hybrid DFT (HSE06) gives sodium in an interstitial position (Na_i) in ceria (CeO2) in Fm-3m, #225 (with the pure elements as reservoirs) (remark: a lower state may be missing; not checked against measurements) a defect formation enthalpy with the Fermi energy at midgap of -0.33 eV, a most stable charge state with the Fermi level at midgap of 1 e and a ΔE_f(q = +1) with the Fermi energy at the VBM of -2.14 eV.

B2GP-PLYP-D3(BJ)//ωB97X-D3(BJ) gives the gas-phase dissociative ionization e⁻ + Si(NMe2)(OH) → Si(NMe2) + OH⁺ + 2 e⁻ (remark: not checked against measurements) a thermochemical threshold E_th(0 K) of 18.02 eV.

DFT-PBEsol gives Si:HfO2, monoclinic P21/c, with Si on 6.25% of cation sites and uncompensated V_O on 3.12% of O sites (stress-free, one quasi-random Hf30Si2O62 cell) (remark: not checked against measurements) an average low-frequency dielectric constant at constant strain of 18.0, a mean electronic dielectric constant of 5.07, a smallest eigenvalue of the static ε_r tensor at zero strain change of 15.7, an intermediate principal static dielectric constant (strain-clamped) of 18.0 and a largest principal static dielectric constant at fixed strain of 20.4.

transition-state theory on r²SCAN+rVV10 predicts that the reaction MoCl5 → MoCl4* + Cl* at a full inhibitor layer of pyridine (bound by pyridine → C5H4N* + ½ H2; 4.7 per nm²) on clean Cu(111) (1.48 nm² cell, gas at 10 Pa) (remark: not checked against measurements; a product has no bond to the surface, and might desorb; each molecule is taken to wait as the bound ion; from a constrained structure, not a true saddle; the inhibitors move aside, over an unknown barrier; the top may be a constrained point on the way into the layer; with estimated vibrations) has a log10 of the reverse rate constant in s⁻¹ at 400 °C of 9.1.

DFT (r2SCAN) predicts that N on O's site in amorphous In-Zn oxide (In:Zn = 1:5) (at an O site originally bonded to Zn at 2.02 Å, Zn at 2.04 Å, Zn at 2.05 Å, In at 2.30 Å) (remark: a learned potential made the glass; not checked against measurements, and a related check on crystals missed; the RPA puts such levels lower in energy; one site in one model) has a transition level ε(+/-) measured down from the CBM of 0.36 eV.

HSE06 on r²SCAN geometries gives an H atom (of a hydroxyl; nearest O at 1.015 and 1.56 Å; its O has Zn at 1.98 Å (which has 3 O), In at 2.21 Å (6 O), In at 2.23 Å (6 O)) at an O vacancy holding two H (charge +2; as one H on metal and a hydroxyl; the missing O was bonded to 1 In, 1 Ga and 1 Zn; nearest metals Zn at 1.7 Å, Ga at 2.0 Å, In at 2.8 Å, Zn at 3.3 Å and Zn at 3.3 Å) in amorphous multicomponent oxide with In, Ga and Zn cations in a mole ratio of 5:1:6 (remark: such values missed their lab check, which had only other elements; a learned potential made the glass) a nuclear quadrupole coupling constant C_Q of ²H of 0.158 MHz and an EFG tensor asymmetry of 0.04.

rev-vdW-DF2//r²SCAN+rVV10 gives the reaction Hf(acac)* + 3 Cl* → Hf vacancy + HfCl3(acac)(g) at a top Hf atom (originally bonded to 4 O and 3 Cl) on chlorinated monoclinic HfO2(-111) surface at a Cl coverage of 9.2 nm⁻² (1.31 nm² cell) (remark: not checked against measurements; includes the strain of a crowded layer; may include a rearrangement of the surface) a desorption energy of the etching product of 1.80 eV.

transition-state theory on rev-vdW-DF2//r²SCAN+rVV10 gives the reaction O-[C3H9Si]* + Mo(NMe2)4 → O-Mo(NMe2)3* + [C3H9Si]NMe2 (Mo(NMe2)4 = tetrakis(dimethylamido)molybdenum) at a full inhibitor layer of (dimethylamino)trimethylsilane (bound by SiMe3(NMe2) + H* → SiC3H9* + C2H7N; 2.7 per nm²), less one molecule per cell, on a-Al2O3 slab with 7.2 surface OH per nm² (1.11 nm² cell, gas at 10 Pa) (remark: not checked against measurements; an unconfirmed saddle; one patch of a glass that a learned potential made; the separated products may be too high; the slab has a lower form; with estimated vibrations) a log10(net TOF / s⁻¹) at 150 °C, without competing reactions of -20.9, a log10(net TOF / s⁻¹) at 250 °C, without competing reactions of -17.8 and a log10(net TOF / s⁻¹) at 350 °C, without competing reactions of -15.6.

RPBE on rescaled r²SCAN geometries gives a free-standing 0.67 nm thick (010) film of NiSi in Pnma (4 atomic layers, with 3.5 H atoms/nm² adsorbed in an ordered layer on the top face, 300 K, current along [100]) (remark: not checked against measurements) a ballistic conductance per unit width G/W of 4.37 G₀/nm, a ballistic conductance per unit cross-sectional area of 0.500 ×10¹⁵ S/m², a ballistic conductance per area normalized to the bulk value of 0.784, an electrical conductivity normalized to the bulk value for the same constant relaxation time of 0.465 and a fraction of the adsorbate-free film's ballistic conductance along the same lattice direction of 0.766.

LAK on r²SCAN geometries gives an O atom (bonded to 3 In; 3.46 Å from the defect) at interstitial H (charge +1; as a hydroxyl; nearest metals Zn at 2.5 Å, In at 2.7 Å, Zn at 2.7 Å, In at 2.8 Å and Zn at 2.8 Å) in amorphous multicomponent oxide with In, Ga and Zn cations in a mole ratio of 3:1:1 (remark: such values missed their lab check; a learned potential made the glass) an electric quadrupole coupling constant C_Q of the O-17 nucleus of 4.22 MHz.

r²SCAN molecular dynamics gives the recoil ejection of Mo from the surface of initially clean Mo(110) surface with H at a coverage of 4.8 × 10¹⁴ cm⁻² (kick along the outward normal to the Mo atom, which has 10 Mo-Mo and 2 Mo-H bonds to the surface and lies 1.10 Å below the highest atom, 0.84 nm² cell at 0 K) (remark: this method missed its lab check on differences between elements' cohesive energies; it passes close to another atom; from the kinematics of one elastic head-on hit from behind, so not a sputtering threshold) a minimum He ion energy needed to transfer the threshold recoil energy of 50.8 eV, a minimum Ne ion energy needed to transfer the threshold recoil energy of 13.6 eV, a minimum Ar ion energy needed to transfer the threshold recoil energy of 9.42 eV, a minimum Kr ion energy needed to transfer the threshold recoil energy of 7.85 eV, a minimum Xe ion energy needed to transfer the threshold recoil energy of 8.01 eV and a threshold incident electron energy E_th for knock-on ejection of 270 keV.

PBE0-D3(BJ)//ωB97X-D3(BJ) predicts that the addition OsO4(g) + H2O(g) → OsO3(OH)2(g) (remark: not checked against measurements) has a Δ_rH(298 K) of 72.0 kJ mol⁻¹.